## the transition state of the gas-phase oxidative addition Ni(PF3)3 + HCl → NiHCl(PF3)3, singlet path
ωB97X-D3(BJ) results
d(Cl–H) of the breaking bond: 1.82 Å
Mayer bond order of the breaking Cl–H bond: 0.24
forming Ni–Cl bond length: 2.24 Å
Mayer bond order of the forming Ni-Cl bond: 0.72
forming Ni–H bond length: 1.46 Å
Mayer bond order of the forming Ni-H bond: 0.58

## the reaction cyclo[CH2CH2CH2CH2CHCH]* → cyclo[CH2CH2CH2CHCHCH]* + H* on Mo(111)
harmonic transition-state theory on rev-vdW-DF2 results
remark: this method missed its lab check on barriers
log₁₀ of the forward rate constant kf (s⁻¹) at 200 °C: 11.1
log₁₀ of the forward rate constant kf (s⁻¹) at 300 °C: 11.5
log₁₀ of the forward rate constant kf (s⁻¹) at 400 °C: 11.8
log10 of the reverse rate constant in s⁻¹ at 300 °C, per site at unit coverages: 7.5
common logarithm of the reaction probability per molecule striking the surface from the gas at 300 °C: 0.0

## Si-for-Hf substitution in a monoclinic HfO2(010) stack with TiN(001) electrodes on both sides and 3.7 extra O per nm², 3.6 Å from the electrode's outer plane at interface 1, in the monoclinic HfO2, at a site bonded to 6 O, 9.4×10¹³ per cm²
r²SCAN results
remark: one site in one model; includes a wider rearrangement of the stack; not checked against measurements
formation energy E_f with EF set by the electrode (Si and hcp Hf references): 2.81 eV

## GaV2C [No. 194], r2SCAN structure
r2SCAN + Boltzmann transport with a constant mean free path results
remark: this method missed its lab check
effective carrier density derived from the magnitude of the averaged Hall coefficient at 295 K: 6.16 ×10²² cm⁻³
295 K Hall mobility per nm of MFP: 0.859 cm2/V·s

## hydroxylated α-Al2O3 (0001) facet with bridge-bonded OH at a surface concentration of 15.3/nm², C atom (in C3H7Cl2Si; bonded to 2 H and 2 C) of the adsorbed product of the step O-H* + Si(nPr)Cl3 → O-Si(nPr)Cl2* + HCl, coverage 0.73 per nm²
r2SCAN ΔSCF on r2SCAN+rVV10 geometries results
remark: not checked against measurements; the product may have lower forms
core-level C 1s binding-energy shift (relative to C bonded to 2 H and 2 C in gaseous Si(nPr)Cl3): -2.11 eV
initial-state part of the C 1s shift (relative to C bonded to 2 H and 2 C in gaseous Si(nPr)Cl3): -1.26 eV
final-state (screening) part of the C 1s shift (relative to C bonded to 2 H and 2 C in gaseous Si(nPr)Cl3): -0.85 eV

## H-covered Si(110) surface, apart from the reacting sites, reaction SiHCl3(g) → SiCl3* + H* (dissociative adsorption) at two top atoms that surface each other across a trough (bare Si and bare Si), 1.25 nm² cell
r2SCAN+rVV10 results
remark: this method missed its lab check on barriers
Ea from the adsorbed state: 0.25 eV
ΔETS with reactants at infinite separation as reference: -0.06 eV
reverse activation barrier Ea(rev): 2.24 eV
effective energy barrier (largest climb from any state to any later state on the path): 0.25 eV

## TiCl4 adsorbed on hydroxylated monoclinic HfO2(-111), with 2.3 terminal OH, 2.3 bridging OH and 2.3 H2O per nm², coverage 0.76 per nm², intact
HSE06-D3//r2SCAN+rVV10 results
remark: not checked against measurements; partly dissociated, with a bond stretched by over 18%; a bond of the surface opens
adsorption energy, negative when adsorption is favourable: -2.61 eV

## a stack of MoS2, MoS2 and WS2 (bottom to top) in AbA BcB CaC stacking, sites lettered from the bottom, anions in capitals, strained to a common lattice
r2SCAN+rVV10 results
remark: not checked against measurements
perpendicular separation of neighbouring atomic planes across the gap between layers 1 and 2 from the bottom: 3.102 Å
perpendicular separation of neighbouring atomic planes across the gap between layers 2 and 3 from the bottom: 3.122 Å

## N2 adsorbate on a hydroxylated monoclinic ZrO2(-111) surface with a bridging OH coverage of 4.5 per nm², coverage 0.75 per nm², intact
r2SCAN+rVV10 results
surface deformation energy: 0.02 eV
E_def(adsorbate): 0.00 eV
interaction energy of the deformed adsorbate and surface: -0.36 eV
dispersion component of the adsorption energy from the nonlocal correlation functional: -0.13 eV
ΔZPE_ads: 0.04 eV
top harmonic vibrational wavenumber of the adsorbate: 2430 cm-1

## amorphous In-Zn-O with In:Zn = 1:1, O atom (bonded to 2 In and 2 Zn; 2.80 Å from the defect) at interstitial H (charge -1; as H on metal; nearest metals Zn at 1.7 Å, In at 1.8 Å, Zn at 2.5 Å, In at 2.8 Å and Zn at 3.3 Å)
LAK on r2SCAN geometries results
remark: such values missed their lab check; a learned potential made the glass; usually not the lowest form at this charge; the sign means little, as η is near 1
nuclear quadrupole coupling constant C_Q of ¹⁷O: -3.08 MHz

## two-atom system of uncharged Ne and Xe in free space, lowest electronic state found, relative to the separate atoms
scalar-relativistic LDA results
remark: the same calculation in r2SCAN missed its lab check on noble gases' repulsion below 80 eV
interatomic potential energy U(r) at r = 1.8 Å: 5.656 eV
interatomic potential energy U(r) at r = 2 Å: 2.841 eV
interatomic potential energy U(r) at r = 2.2 Å: 1.352 eV
interatomic potential energy U(r) at r = 2.4 Å: 0.599 eV
interatomic potential energy U(r) at r = 2.6 Å: 0.236 eV
interatomic potential energy U(r) at r = 2.8 Å: 0.071 eV

## an adlayer of SiH on Ni-terminated δ-Ni2Si(100) (axes b < a < c), 1.05 nm² cell
r2SCAN+rVV10//rev-vdW-DF2 results
remark: not checked against measurements; lies above a mixture of thinner and denser layers in rev-vdW-DF2
adsorbate formation energy averaged over the layer, 3.8 nm⁻², with chemical potentials set by SiH4(g) and H2(g): -1.05 eV
adsorbate formation energy averaged over the layer, 5.7 nm⁻², with chemical potentials set by SiH4(g) and H2(g): -1.05 eV

## Si(OSiH3)2F–OSiH3 + H2O (aqueous Si–O cleavage assisted by H2SO4, SiO2 cluster model), 3 further explicit waters, etchant at 1 mol/L, its parts already together, an alternative to the lowest path found, associative path
PBE0-D3(BJ)/SMD//B3LYP-D4 results
remark: this method missed its lab check
activation free energy at 25 °C (largest rise from the reactants or any earlier minimum): 75.8 kJ/mol

## CoSi2 [No. 225], Co monovacancy
r²SCAN results
relaxation volume V_rel calculated with a supercell of 192 lattice sites: -4.0 Å^3
minimum distance between the vacant lattice site and Si: 2.28 Å

## shorted capacitor of monoclinic (P21/c) Hf0.5Zr0.5O2 (001) between Ti-ended TiN(111) electrodes, 8 cation planes thick, ordered alloy, clamped to the polar phase's lattice, twofold axis a along the polar phase's long axis, rock-salt TiN strained to fit the film, abrupt single-domain model, at the narrower of its two interfaces
r2SCAN+rVV10 results
remark: not checked against measurements; the film reconstructed here
height of the first electrode layer above the film's outermost cations: 2.65 Å
buckling of the interfacial electrode plane: 0.15 Å
σ_Bader (electrode half next to the interface): 6.01 e/nm²
average Bader charge of the film's outermost O atoms: -1.42 e
max. height of film O above the film's terminating cation layer: 1.47 Å

## NH3/F-terminated TiN(111), the F filling every site of the would-be next N layer, coverage 1.08 per nm², intact
r2SCAN+rVV10 results
remark: an idealized termination
adsorbate net charge from Bader analysis: 0.03 e
Δφ upon adsorption: -0.60 eV

## methylated amorphous SiO2 (a model of SiOCH), with 2.8 Si-CH3 and 1.4 OH per nm², reaction O-H* + Ru(acac)2(CO)2 → O-Ru(acac)(CO)2* + Hacac (Ru(acac)2(CO)2 = bis(acetylacetonato)dicarbonylruthenium) at a full inhibitor layer of bis(dimethylamino)dimethylsilane (bound by SiMe2(NMe2)2 + H* → SiC4H12N* + C2H7N; 0.7 per nm²), 1.45 nm² cell, gas at 10 Pa
transition-state theory on r2SCAN+rVV10 results
remark: not checked against measurements; one patch of a glass that a learned potential made; the slab may have a lower form; with estimated vibrations
Arrhenius activation energy for desorption of the gaseous product at 250 °C: 1.14 eV
base-10 logarithm of the Arrhenius A factor for release of the gaseous product from the surface, in s⁻¹, at 250 °C: 18.8
log10 k_des (k_des in s⁻¹) for the gaseous product at 250 °C: 7.9

## isolated Cu adatom on Rh(110)
transition-state theory on r2SCAN+rVV10 with PBEsol's prefactor results
remark: this method missed its lab check on barriers; the slab's magnetism may be an artefact; the prefactor is assumed, and may be tenfold off
surface exchange rate per path for the adatom at 25 °C: 0.0038 s⁻¹
surface exchange rate per path for the adatom at 100 °C: 3.7 s⁻¹
surface exchange rate per path for the adatom at 250 °C: 9100 s⁻¹
surface exchange rate per path for the adatom at 400 °C: 690000 s⁻¹

## amorphous indium gallium zinc oxide with an atomic ratio of In:Ga:Zn = 3:2:1, O atom (bonded to 3 In at 2.05 to 2.20 Å), defect-free, quenched sample 1
LAK on r2SCAN geometries results
remark: such values missed their lab check; a learned potential made the glass
nuclear quadrupole coupling constant C_Q of ¹⁷O: 3.62 MHz

## amorphous InGaZnO4, O atom (bonded to 1 Ga and 2 Zn; to 2 Ga and 2 Zn without the defect; 2.67 Å from the defect) at an O vacancy (charge +2; the missing O was bonded to 1 In, 2 Ga and 1 Zn; nearest metals In at 2.3 Å, Zn at 2.3 Å, Ga at 2.4 Å, Ga at 2.7 Å and Ga at 2.9 Å)
HSE06 on r2SCAN geometries results
remark: such values missed their lab check; a learned potential made the glass; includes a lasting rearrangement of the glass
nuclear quadrupole coupling constant C_Q of ¹⁷O: -3.17 MHz

## two-atom system of uncharged Tc and Hf in free space, lowest electronic state found, head-on collision, by centre-of-mass energy
scalar-relativistic ωB97M-V results
remark: not checked against measurements; lacks spin-orbit coupling, which matters here
r_min at 1 eV: 1.697 Å
r_min at 3 eV: 1.638 Å
r_min at 10 eV: 1.517 Å
r_min at 30 eV: 1.357 Å
r_min at 100 eV: 1.140 Å

## carbon adatom on the (110) face of IrAl with both aluminum and iridium in the terminating layer
rev-vdW-DF2 results
q_ads (Bader): -1.51 e
ΔΦ upon adsorption (1 adsorbate per 1.02 nm²): -0.12 eV
top harmonic vibrational frequency of the adsorbed species: 716 cm-1

## dissociation of adsorbed CH2CHCHCH into CHCHCHCH* and H* on Al-terminated θ-CuAl2(001)
r2SCAN+rVV10//rev-vdW-DF2 results
remark: not checked against measurements
energy change of the surface reaction, each species adsorbed on its own: 0.76 eV

## H3PO4-mediated Ti–O bond scission in the TiO2 model cluster TiF3-OTi(OH)3 in water, 3 further explicit waters, etchant at 1 mol/L, a path on which the metal first binds the new group
PBE0-D3(BJ)/SMD//B3LYP-D4 results
remark: this method missed its lab check; the change with temperature is unreliable; the metal has fewer neighbors than in many solids, so may react far more easily than its film; the metal may hold too few waters; ωB97M-V's barriers on metals are below measured ones; forms with a further bridge, which can be much lower, were left out
common logarithm of the transition-state theory (TST) rate per bond per second in 1 molar etchant at 80 °C: 6.3
common logarithm of the transition-state theory (TST) rate per bond per second in 1 molar etchant at 160 °C: 7.6